electron-induced cleavage of a free Mo(CO)5 molecule into neutral Mo(CO)4, the CO⁺ fragment ion and 2 outgoing electrons | PBE0-D3(BJ)//ωB97X-D3(BJ) (remark: not checked against measurements) | thermochemical threshold energy at 0 K 15.67 eV